compound  functional  effective Coulomb repulsion μ* at a phonon energy scale of 25 meV
C40 VSi2  a calculation of the electrons' pair interaction (RPA screening on LDA's bands, with Morel-Anderson retardation)  0.17